Crystal, Case, Method, Remark, Atom-projected weight of Mn at the conduction band edge EC [%], CBM spin splitting (minority − majority) [eV]
InGaZnO4 (R3m) with Mn on 11.1% of the Ga sites (1.4×10²¹ cm⁻³), "crystal with Ga and Zn in separate layers, periodic array of neutral dopants, at the undoped r2SCAN lattice, no spin-orbit coupling", TASK on r2SCAN geometries, not checked against measurements, 1.1, 0.035
"Mn-doped 4H-SiC (P6₃mc, 1.3×10²¹ cm⁻³, 2.78% of Si sites substituted)", "periodic array of neutral dopants, site beside 4 C (quasi-cubic), at the undoped r2SCAN lattice, site symmetry 3m, no spin-orbit coupling", TASK on r2SCAN geometries, "not checked against measurements; another form is close in energy, and other methods may prefer it", 20, -0.176